Simulation summary

Q: What does r²SCAN give for Mg5Se2Te3 in I-4m2 (-0.8% uniaxial strain along [001]) (remark: without LO-TO splitting)?
A: The highest zone-center phonon is 302 cm⁻¹.

Q: What does r²SCAN give for tetragonal LaAg2Al2 in I4/mmm (at p = 1.5 GPa)?
A: The change in volume is -1.780 %.

Q: What does HSE give for SrAgSi in P63/mmc (on the lattice of SrCuSi) (remark: doubtful: the average over energy may be far from the value at the Fermi level itself, and can even change the other way)?
A: The density of states within about 0.2 eV of the Fermi level is 0.346 states/eV per atom.

Q: What does r²SCAN+D4 give for Cd3Hg2Se5 in R3m (+0.5% biaxial strain in the (10-10) plane)?
A: The calculated band gap is 0.2 eV.